Compound, Case, Theory, Remark, Result
TiN(111) with θ(O) = 1 at the next N sites and θ(H) = 1/3 on top of the O, "reaction Mo(MeCp)(CO)2(NO) → Mo(MeCp)(CO)(NO)* + CO (Mo(MeCp)(CO)2(NO) = dicarbonyl(methylcyclopentadienyl)(nitrosyl)molybdenum), simulation cell cross-section 0.93 nm²", RPBE//r2SCAN+rVV10, r2SCAN+rVV10 missed its lab check on barriers, activation barrier (from the adsorbed state) 2.34 eV; transition-state energy (relative to the separated reactants) 2.45 eV
the Σ17 (223)[1-10] symmetric tilt grain boundary in fcc Al, -, DFT-PBEsol, not checked against measurements, work of separation 1.69 J/m²